DFT results

## CoSi₂(111) (bare, Si-Co-Si termination), Cl atom (in Cl2Ga; bonded to Ga, and to Si of the surface) of reacted GaCl3 (split into Cl2Ga (on Co and Si) and Cl (on Co and Si)), adsorption density 0.91 nm⁻²
r2SCAN+rVV10 results
remark: other products may be lower
interatomic distance between bonded Cl and Ga atoms: 2.54 Å
Cl–Si(surf) bond length: 2.23 Å
height above the topmost non-hydrogen atom of the adsorbate-free surface: 2.2 Å